First-principles data

Formula & Symmetry & Functional & V/N [Å3/atom] \\
\hline
CaAg7F12 & Immm & DFT-r2SCAN & 15.3 \\